Calculated properties

We ran rev-vdW-DF2 on the reaction MoBr4* + Si* → MoBr3* + SiBr* on Si-terminated Mo3Si(110) precovered with 17.7 Si per nm² (1.35 nm² cell) (remark: the barrier may be too high, as the path starts above the reactants' lowest state; the search may have missed a lower arrangement of the layer; a lower path, on which other bonds change too, may exist; the barrier may be too low, as DFT didn't follow the whole path; DFT didn't follow the whole path) and found that its length of the breaking Mo-Br bond in the transition state is 2.61 Å, its forming Br-Si bond distance at the TS is 3.08 Å, its imaginary frequency of the transition state (magnitude, rigid slab) is 99 1/cm, its Bader charge on the adsorbate in the transition state (net) is -0.79 e and its zero-point energy correction to the forward activation energy is -0.01 eV.
We ran r²SCAN ΔSCF on r²SCAN+rVV10 geometries on a surface Hf atom (bonded to 6 O, and to F of the adsorbate; 1.8 Å below the adsorbate-free surface's top heavy atom; one of 2 alike) beside reacted XeF2 (split into Xe (with no bond to the surface) and 2 × F (on Hf)) on hydroxylated monoclinic (-111) HfO2 with surface densities of 2.3 × 10¹⁴ cm⁻² terminal OH, 2.3 × 10¹⁴ cm⁻² bridging OH and 2.3 × 10¹⁴ cm⁻² H2O (areal coverage of 0.76 per square nanometer) (remark: its lab check passed, but had no case like this; its calibration, in a metal, may not carry over; other products may be lower; less sure for a transition metal in a compound) and found that its Hf 4f7/2 core ionization energy (relative to the vacuum level of the surface with no adsorbate, calibrated using one experimental peak) is 21.04 eV.
When Y on Ge's site in alpha-quartz GeO2 [P3121] (net spin 1 μB at charge 0 and 0 μB at charge -1) is calculated with r²SCAN + one-dimensional multiphonon theory with HSE06 coupling (remark: the same atoms are lower as another defect; one vibration describes it poorly; from an extrapolated curve; other routes probably dominate; near or past the s-wave limit, so it only shows fast capture; such values missed their lab check badly, and real capture can be far faster), the hole trapping cross-section at 300 K, direct multiphonon mechanism, trap charge -1 before capture is 7.8e-14 cm².
When Ru_i in Al2SbAs [P-4m2] (atomically ordered alloy) is calculated with DD-RSH-CAM, the distance between Ru and its nearest neighbor Al in the +2 charge state is 2.69 Å, the distance between Ru and its nearest neighbor Al in the +1 charge state is 2.63 Å and the distance between Ru and its nearest neighbor Al in the 0 charge state is 2.62 Å.
When an O atom (bonded to 2 Ga and 1 Zn; to 1 In, 2 Ga and 1 Zn without the defect; 3.92 Å from the defect) at an O vacancy with one H 2.7 Å away (charge -1; as H on metal; the missing O was bonded to 2 In and 1 Zn; the metals nearest to the vacant site are Zn at 1.7 Å, In at 1.7 Å, In at 2.3 Å, Zn at 3.2 Å and In at 3.3 Å) in amorphous InGaZnO4 of low density (5.53 g/cm³) is calculated with HSE06 on r²SCAN geometries (remark: such values missed their lab check; a learned potential made the glass; metals trap two of the electrons, and in HSE06 such forms are almost never as stable as charge +1; the sign means little, as η is near 1), the ¹⁷O C_Q is 2.72 MHz.
When the reaction CH3* + H* → CH4(g) (recombinative desorption) at two neighbouring top atoms (In-CH3 and In-H) on H-passivated InN(0001), except at the reaction site (H-covered to 0.75 monolayer, 1.30 nm² periodic surface cell) is calculated with rev-vdW-DF2//r²SCAN+rVV10 (remark: not checked against measurements; its electronic state is in doubt), the reaction energy, final state = products on the surface before desorption is -0.03 eV and the energy cost of desorbing the gaseous product from the surface is 0.18 eV.
We ran r²SCAN+rVV10 on a substrate-free HfO2 film with a thickness of 6 cation layers, cut parallel to the (100) plane of the polar Pca21 crystal (P ∥ c, bare 1×2 surface cell (51 Å²), 1 Zr_Hf in the outermost cation layer) (remark: not checked against measurements) and found that its average change in bond vectors upon doping, cation layer 1 counted from the surface near the dopants is 0.02 Å, its average change in bond vectors upon doping, cation layer 2 counted from the surface near the dopants is 0.01 Å, its average change in bond vectors upon doping, cation layer 3 counted from the surface near the dopants is 0.01 Å, its average change in bond vectors upon doping, cation layer 4 counted from the surface near the dopants is 0.01 Å, its average change in bond vectors upon doping, cation layer 5 counted from the surface near the dopants is 0.01 Å and its average change in bond vectors upon doping, cation layer 6 counted from the surface near the dopants is 0.00 Å.
We ran ωB97M-V//ωB97X-D3(BJ) on the gas-phase ion-pair formation e⁻ + Ru(CO)(tBu-dad) → Ru(tBu-dad)⁻ + CO⁺ + e⁻ (tBu-dad: 1,4-di-tert-butyl-1,4-diazabutadiene) (remark: not checked against measurements; a ground state's spin is unsure) and found that its thermodynamic threshold energy at 0 K is 15.72 eV.
When one P atom on free-standing monolayer 1H-WS2 with two S vacancies, one in each face and as close as they can be (at the transition state for passing through) is calculated with r²SCAN+rVV10 (remark: bonds of the sheet break open), the distance from the midplane of the sheet is 0.00 Å, the atoms-in-molecules (Bader) charge of the phosphorus atom is -0.68 e, the magnetic moment in the PAW sphere of P is 0.04 μB, the nearest-neighbor distance from guest P to sheet W is 2.21 Å, the displacement of the most displaced sheet atom is 0.62 Å and the E_def(sheet) is 4.63 eV.
When the gas-phase addition MoO2(acac)2 + SiH2Cl2 → MoO(SiH2ClO)(acac)2Cl (acac: acetylacetonate) is calculated with ωB97X-D3(BJ) (ωB97X-V for some structures), the entropy of reaction at 298 K and 1 bar is -174.1 J/(mol K) and the reaction zero-point energy change ΔE_ZPE is 1.3 kJ/mol.
When dissociative ionization of gaseous Cr(C2H4)(CO)5 to Cr(CO)5⁺ + C2H4 + 2e⁻ by electron impact is calculated with PBE0-D3(BJ)//ωB97X-D3(BJ) (remark: not checked against measurements; the double hybrid and the other functionals disagree; a ground state's spin is unsure), the thermodynamic threshold energy at 0 K is 9.15 eV.
When a Zn atom (bonded to 4 O; 3.98 Å from the defect) at an O vacancy (charge +2; the missing O was bonded to 3 In and 1 Zn; nearest metals In at 2.5 Å, In at 2.6 Å, Zn at 2.7 Å, In at 2.9 Å and In at 3.4 Å) in amorphous indium gallium zinc oxide with an atomic ratio of In:Ga:Zn = 3:1:1 is calculated with r2SCAN (remark: such values missed their lab check; a learned potential made the glass), the ⁶⁷Zn quadrupole coupling constant (C_Q) is 18.9 MHz and the quadrupolar asymmetry is 0.36.
We ran r²SCAN+rVV10 on a neutral Mg atom on Ga's site in clean GaAs(001)-(2×4)β2 (surface supercell of 2.55 nm²) (remark: a carrier lies partly on the slab's underside) and found that its mean length of the Mg atom's bonds to the host (in the second atomic layer (a fourfold site)) is 2.65 Å, its mean length of the Mg atom's bonds to the host (in the second atomic layer (a threefold site)) is 2.55 Å, its mean host–Mg bond length, layer 4 is 2.60 Å and its d_avg of the Mg–host bonds with Mg in atomic layer 6 is 2.55 Å.
We ran HSE06 on the O_i–S_Ge pair in diamond-cubic germanium [Fd-3m] (global-minimum configuration found for each charge state) and found that its relaxation volume for q = +1, EF at the VBM is 17.9 Å³, its relaxation volume of the defect with charge +1, electron chemical potential at the CBM is 26.1 Å³, its minimum dE_f/dε over defect orientations for biaxial tensile strain in the (001) plane, q = +1, EF at the VBM is -117 meV/%, its upper bound over defect orientations of the formation energy change per unit tensile biaxial strain in the (001) plane, charge +1, Fermi level at VBM is -99 meV/%, its rate of change of the formation energy with uniaxial-stress tensile strain along [110], q = +1, Fermi energy at the valence band edge, lowest value over orientations is -135 meV/% and its strain coefficient of the formation energy (tension positive) for uniaxial loading along [110] with free lateral relaxation, most positive over orientations, charge +1, Fermi level at EV is 21 meV/%.
We ran HSE06 on r²SCAN geometries on an O atom (bonded to 1 In, 1 Ga and 2 Zn at 1.93 to 2.25 Å) in amorphous indium gallium zinc oxide with an atomic ratio of In:Ga:Zn = 5:1:6 (melt-quench model no. 6, without defects) (remark: such values missed their lab check; a learned potential made the glass) and found that its ¹⁷O C_Q is -1.56 MHz.
We ran DD-PBE0 on HSE06 geometries on N on O's site next to interstitial Na in α-quartz SiO2 [P3221] (charge +1, spin 1/2, about C1 symmetry, nucleus: Si with 3 O at 1.60 to 1.61 Å and 1 N at 1.73 Å, 1.73 Å from the atom with the most spin) and found that its Voronoi spin population of the atom is 0.005 electrons.
When the O_i–H_i pair in c-indium sesquioxide (N↑ − N↓ equivalent to 1 μB at q = +2 and 0 μB at q = +1, higher-lying local minimum at q = +1) is calculated with DD-r²SCAN (remark: the pair isn't bound at some charges), the mass-weighted displacement ΔQ between charge states +2 and +1 is 2.88 amu^½ Å and the maximum atomic displacement between charge states +2 and +1 is 0.29 Å.
We ran HSE06 on interstitial Ta diffusion in zinc-blende indium(III) phosphide [F-43m] (path: the lowest for long-range travel, charge +4) and found that its migration energy is 2.01 eV.
When elimination of one CH3CH(CH2)CH3 ligand from surface-bound Al(CH3CH(CH2)CH3)2(ethylcyclopentadienyl), leaving Al(CH3CH(CH2)CH3)(ethylcyclopentadienyl)* and CH3CH(CH2)CH3* on the Al/Ir-terminated (110) face of IrAl is calculated with harmonic transition-state theory on rev-vdW-DF2 (remark: this method missed its lab check on barriers; an adsorbate's ring lies on the surface, and has nearly left its metal; only an estimate, as no saddle converged), the log₁₀ of the forward rate constant kf (s⁻¹) at 200 °C is 7.5, the log₁₀ of the forward rate constant kf (s⁻¹) at 300 °C is 8.6, the log₁₀ of the forward rate constant kf (s⁻¹) at 400 °C is 9.3 and the log10 of the reverse rate constant in s⁻¹ at 300 °C, per site at unit coverages is 4.1.
When the F_i–Sn_Si pair in diamond cubic elemental silicon (N↑ − N↓ equivalent to 1 μB at q = 0 and 0 μB at q = -1, higher-lying local minimum at q = 0) is calculated with DD-r²SCAN (remark: one charge is never the lowest (negative U)), the acceptor ionization energy (-/0) is 0.28 eV and the charge-state transition level (-/0) under the CBM is 0.87 eV.
We ran DD-r²SCAN on the Zn_Al–Ca_Al pair in sapphire (aluminium oxide) (global-minimum configuration found for each charge state) (remark: the pair may not be bound; not checked against measurements) and found that its lowest principal elastic dipole moment at charge -2 and EF = Ev (positive sign: defect expands the lattice) is 18.1 eV, its intermediate principal component of the defect elastic dipole in charge state -2, Fermi energy at the valence-band maximum, positive for a defect that expands the host is 40.3 eV and its elastic dipole tensor, max. principal value (q = -2, EF at VBM, > 0 for expansion) is 44.2 eV.
When Al(CH3)2ClI(ads) → Al(CH3)2I(ads) + Cl(ads) on Al/Cu-terminated η2-CuAl(001) in the b < c < a axis setting is calculated with RPBE//rev-vdW-DF2, the forward barrier Ea,fwd, referenced to the adsorbed reactant is 0.69 eV.
When oxygen vacancy near the Al2O3/GaN(0001) interface (depth 1.1 Å in a-Al2O3 from interface 1 with the Ga face (0001) of GaN) is calculated with HISS (remark: one site in one model; a metastable level in HSE06; includes a wider rearrangement of the stack; the same calculation in HSE06 missed its lab check), the thermodynamic charge transition level ε(+1/0) referenced to the GaN valence band maximum is 3.04 eV.
When gaseous GaH3(OMe2) (name: (dimethyl ether)trihydridogallium) is calculated with G0W0@ωB97X-D3(BJ)//ωB97X-D3(BJ), the binding energy of occupied level 1 counted down from the HOMO, degenerate levels counted once is 10.3 eV.
When the aqueous equilibrium [Ag(H2O)4]⁺ + C10H12N2O8⁴⁻ ⇌ [Ag(C10H12N2O8)(H2O)]³⁻ + 3 H2O (ligand, in any protonation state: ethylenediaminetetraacetate) is calculated with ωB97M-V/SMD//B3LYP-D4 with 12 explicit outer waters (remark: this method missed its lab check; the method's mean absolute error on like measurements is 2.5 log units), the log stability constant (log₁₀ K) at 25 °C is 16.6 and the ΔrG° at 25 °C is -94.9 kJ/mol.
We ran RPBE//rev-vdW-DF2 on an adlayer of EtCp on Co/Si-terminated CoSi2(110) (1.21 nm² cell) (remark: not checked against measurements) and found that its ΔEf per adsorbate at 0.8 nm^-2 vs. CH4(g) and H2(g), mean is 8.15 eV, its ΔEf per adsorbate at 1.6 nm^-2 vs. CH4(g) and H2(g), mean is 8.25 eV, its ΔEf per adsorbate at 2.5 nm^-2 vs. CH4(g) and H2(g), mean is 8.50 eV, its ΔEf per adsorbate at 3.3 nm^-2 vs. CH4(g) and H2(g), mean is 8.87 eV and its ΔEf per adsorbate at 4.9 nm^-2 vs. CH4(g) and H2(g), mean is 9.30 eV.
When SiClF* dissociation to SiF* and Cl* on Mo/Si-terminated t-MoSi2(110) is calculated with harmonic transition-state theory on optB88-vdW//rev-vdW-DF2 (remark: the same calculation in rev-vdW-DF2 missed its lab check on barriers), the log₁₀ of the forward rate constant kf (s⁻¹) at 200 °C is 11.4, the log₁₀ of the forward rate constant kf (s⁻¹) at 300 °C is 11.7, the log₁₀ of the forward rate constant kf (s⁻¹) at 400 °C is 11.9 and the log10 of the reverse rate constant in s⁻¹ at 300 °C, per site at unit coverages is 9.2.
We ran r2SCAN on V on Nb's site in NbC [Fm-3m] and found that its QTAIM atomic charge q(V) is 1.54 e, its V magnetic moment is 1.04 μB, its defect relaxation volume is -3.5 Å³ and its shortest vanadium-carbon distance is 2.17 Å.
We ran ωB97M-V//ωB97X-D3(BJ) on the product-side complex in the gas-phase protolytic ligand exchange HfH2(CH3O)2 + H2 → HfH3(CH3O) + CH3OH (calculated as a singlet) (remark: not checked against measurements) and found that its ΔH(298 K) relative to separated reactants is 108.5 kJ/mol.
When an ordered monolayer of the phosphonic acid C10H6F17O3P (R-PO(OH)2 → RPO3H* + H*, R = 1H,1H,2H,2H-perfluorodecyl, H* on a surface anion) on bare tetragonal SrTiO3(001), TiO2-ended (1.65 molecules/nm², 1 per cell) is calculated with rev-vdW-DF2, the number of tail bonds in the gauche conformation is 0 per cell, the average number of molecule–surface bonds is 2 per molecule and the avg. bond length, adsorbate O to substrate Ti is 2.04 Å.
When a Ga vacancy near the interface of SiO2 on the polar faces of Al0.25Ga0.75N (0.8 Å into the Al0.25Ga0.75N from interface 1, the metal face, (0001), of Al0.25Ga0.75N against SiO2, at a site bonded to 3 N + 1 O) is calculated with r2SCAN (remark: one site in one model; includes a wider rearrangement of the stack; the same calculation in HSE06 missed its lab check), the thermodynamic charge transition level ε(+2/+1) referenced to the Al0.25Ga0.75N valence band maximum is 1.38 eV and the thermodynamic charge transition level ε(+1/-2) referenced to the Al0.25Ga0.75N valence band maximum is 1.54 eV.
When the aqueous oxidation of the Si-Ge bond of Si(GeH3)(SiH3)(OH)-GeH3 (a cluster model of SiGe) by peracetic acid (3 further explicit waters, etchant at 1 mol/L, multistep oxidation) is calculated with LC-ωPBE-D3(BJ)/SMD//B3LYP-D4 (remark: this method missed its lab check), the Gibbs free energy of the reactant complex relative to the separated reactants at 25 °C is 17.1 kJ/mol, the G(TS1) − ΣG(isolated reactants) at 25 °C (Si–O bond formation and 2 H transfers) is 81.7 kJ/mol, the ΔG(separated reactants → intermediate adduct) at 25 °C is 85.6 kJ/mol and the ΔG(TS2) vs. separated reactants (Ge–O forming, Si–Ge and O–O breaking, 25 °C) is 106.7 kJ/mol.